Simulation summary

Q: What does PBE+D3 give for the (110) surface of chalcopyrite CdSnAs2 (I-42d) (6.5 Å film)?
A: The EA is 4.5 eV.
In experiments on CdSnAs2 (I-42d), the electron affinity is 4.9 eV.